Computed values

Task: estimate the DFT-PBE result for CdZnSeTe [P3m1] (+2.25% (11-20) biaxial strain).
Answer: average volume per atom 30.2 Å³ per atom

Task: estimate the WC result for ScIn2AlO6 [R3].
Answer: average volume per atom 11.5 Å³ per atom

Task: estimate the PET-OMat-S (machine-learned potential) result for TiHf2NbC4 [C2/m] (+0.8% biaxial strain in the (100) plane).
Answer: average volume per atom 11.8 Å³ per atom

Q: What does MACE-MPA-0 (machine-learned potential) give for NiMn3Te4 [C2/m]?
A: The average volume per atom is 22.0 Å³ per atom.